Simulation summary

Rh(001)/LiTaO3(10−10) (lithium niobate type) stack by r²SCAN+rVV10 → separation between the metal and substrate slabs 1.67 Å
Ir(111)/ZrN(110) (rock salt type) stack by r²SCAN+rVV10 → separation between the metal and substrate slabs 2.22 Å
Na(110)/Sc2O3(110) (bixbyite type) stack by r²SCAN+rVV10 → separation between the metal and substrate slabs 2.15 Å
Bi(0001)/MgSiN2(010) (β-NaFeO2 type) stack by r²SCAN+rVV10 → separation between the metal and substrate slabs 2.64 Å
Ag(001)/ZnF2(100) (rutile type) stack by r²SCAN+rVV10 → separation between the metal and substrate slabs 2.18 Å
Ni(001) on La2O3(0001) (A-type sesquioxide structure) by r²SCAN+rVV10 → separation between the metal and substrate slabs 1.70 Å
TiN(001)/Sc2Si2O7(110) (thortveitite type) stack by r²SCAN+rVV10 → separation between the metal and substrate slabs 2.02 Å
Ca(111)/Y2Si2O7(111) (thortveitite type) stack by r²SCAN+rVV10 → separation between the metal and substrate slabs 0.96 Å
CuZn(110)/HfO2(−111) (baddeleyite structure) stack by r²SCAN+rVV10 → separation between the metal and substrate slabs 1.74 Å
Ti(0001)/Ti-ended Ti3SiC2(0001) (312 MAX type) stack by r²SCAN+rVV10 → separation between the metal and substrate slabs 2.53 Å
Pd(001)/MgWO4(010) (wolframite type) stack by r²SCAN+rVV10 → separation between the metal and substrate slabs 2.16 Å
CuZn(110)/Ga2O3(100) (β-gallia structure) stack by r²SCAN+rVV10 → separation between the metal and substrate slabs 2.40 Å
Cu3Au(111)/Sr-ended SrHfO3(010) (orthorhombic perovskite type) stack by r²SCAN+rVV10 → separation between the metal and substrate slabs 2.43 Å
Co(0001)/BaO-ended BaTiO3(001) (cubic perovskite type) stack by r²SCAN+rVV10 (remark: the interface didn't stay intact) → separation between the metal and substrate slabs 2.44 Å
W(110)/Ca-ended CaTiO3(010) (orthorhombic perovskite type) stack by r²SCAN+rVV10 → separation between the metal and substrate slabs 2.21 Å
Fe(110)/Al2O3(01−12) (corundum structure) stack by r²SCAN+rVV10 → separation between the metal and substrate slabs 2.04 Å
CoAl(110)/LiYF4(112) (scheelite type) stack by r²SCAN+rVV10 → separation between the metal and substrate slabs 1.92 Å
Au(111)/ZrO2(110) (polar orthorhombic hafnia structure) stack by r²SCAN+rVV10 → separation between the metal and substrate slabs 2.36 Å
Fe(110) on HfO2(−111) (baddeleyite structure) by r²SCAN+rVV10 → separation between the metal and substrate slabs 1.46 Å
Bi(0001)/SrHfO3(001) (orthorhombic perovskite type) stack by r²SCAN+rVV10 → separation between the metal and substrate slabs 2.42 Å
In(101)/In2O3(110) (bixbyite structure) stack by r²SCAN+rVV10 → separation between the metal and substrate slabs 2.19 Å
NiAl(110) on Si3N4(10−10) (β-silicon nitride structure) by r²SCAN+rVV10 → separation between the metal and substrate slabs 1.96 Å
Tl(0001)/CaCO3(10−14) (calcite type) stack by r²SCAN+rVV10 → separation between the metal and substrate slabs 2.83 Å
TiAl(101)/NaF(001) (rock salt type) stack by r²SCAN+rVV10 → separation between the metal and substrate slabs 2.22 Å